Simulation summary

Crystal & Symmetry & Theory & Remark & Result \\
\hline
HgZn3S3Se & R3m & PBEsol+D3(BJ) & - & directionally averaged hole effective mass (harmonic mean) 0.304 m0 \\
MgScAlHfN4 & P2/m & r2SCAN meta-GGA & - & directionally averaged hole effective mass (harmonic mean) 0.616 m0; maximum zone-centre phonon frequency ω_max of the modelled cell 686.3 1/cm; excess enthalpy over a mechanical mixture of P2/m MgSc2HfN4 and P2/m MgAl2HfN4 68.29 meV/atom \\
NaAgMgSiTe4 & I-4 & GGA-PBEsol & doubtful & directionally averaged hole effective mass (harmonic mean) 0.633 m0 \\
Mg4CdZnO6 & P-3m1 & mBJ & - & directionally averaged hole effective mass (harmonic mean) 1.880 m0 \\
Na2BaSrP2 & P-4m2 & GGA-PBEsol & - & directionally averaged hole effective mass (harmonic mean) 1.106 m0; GH 14.90 GPa; isotropic Young's modulus in the Voigt–Reuss–Hill (VRH) scheme 38.81 GPa; c11 52.87 GPa; c12 27.98 GPa \\
BeCdHg3S5 & R3m & r2SCAN meta-GGA & - & directionally averaged hole effective mass (harmonic mean) 0.234 m0 \\
Ba2ZnO2Cl2 & C2/m & HISS+SOC & doubtful & directionally averaged hole effective mass (harmonic mean) 2.902 m0 \\
Ga3InS6 & R3 & WC & - & directionally averaged hole effective mass (harmonic mean) 0.583 m0 \\
Ba2Y2AgAuSe2Te4 & Amm2 & WC & - & directionally averaged hole effective mass (harmonic mean) 0.284 m0 \\
CdMgAsO4F & C2/c & GGA-PBEsol & doubtful & directionally averaged hole effective mass (harmonic mean) 4.622 m0 \\
NaKTe & F-43m & AK13 & doubtful & directionally averaged hole effective mass (harmonic mean) 3.875 m0 \\
half-Heusler VCoSn & - & TASK & - & directionally averaged hole effective mass (harmonic mean) 1.408 m0 \\
Li2Ba2ZrS5 & C2/m & GGA-PBEsol & - & directionally averaged hole effective mass (harmonic mean) 0.609 m0; GH 26.39 GPa; isotropic Young's modulus in the Voigt–Reuss–Hill (VRH) scheme 66.33 GPa; Voigt-Reuss-Hill Poisson ratio ν_VRH 0.257; vL (polycrystal) 4.500 km s⁻¹ \\
Rb3LaF6 & C2/m & GGA-PBEsol & doubtful & directionally averaged hole effective mass (harmonic mean) 3.906 m0 \\
MgGe3O4 & I4mm & optB88-vdW & doubtful & directionally averaged hole effective mass (harmonic mean) 1.899 m0 \\
KRbCrH5 & Pmmm & r2SCAN meta-GGA & not the ground state; doubtful & directionally averaged hole effective mass (harmonic mean) 9.076 m0 \\
MgPb3Sn2Se6 & P3m1 & rSCAN & doubtful: the gap is so narrow that the bands may be inverted & directionally averaged hole effective mass (harmonic mean) 0.130 m0 \\
Ca2ScNbO6 & Fm-3m & r2SCAN meta-GGA & doubtful & directionally averaged hole effective mass (harmonic mean) 1.298 m0 \\
Cs3Ga3Sb2AsH3 & R3 & GGA-PBEsol & doubtful & directionally averaged hole effective mass (harmonic mean) 0.119 m0 \\
Cd2InPN4 & Pmn21 & WC & doubtful: the gap is so narrow that the bands may be inverted & directionally averaged hole effective mass (harmonic mean) 1.010 m0 \\
AsS5F & P1 & HSE06+D3(BJ) & - & directionally averaged hole effective mass (harmonic mean) 0.571 m0; GH 7.62 GPa; isotropic Young's modulus in the Voigt–Reuss–Hill (VRH) scheme 20.15 GPa; Voigt-Reuss-Hill Poisson ratio ν_VRH 0.322 \\
Cs2LaAgI6 & P-3m1 & optB88-vdW & - & directionally averaged hole effective mass (harmonic mean) 1.095 m0 \\
Al4P3As & R3m & PBEsol+D3(BJ) & - & directionally averaged hole effective mass (harmonic mean) 0.331 m0 \\
Sr3Ca2ZnN3Cl3 & Cm & r2SCAN meta-GGA & doubtful & directionally averaged hole effective mass (harmonic mean) 1.665 m0 \\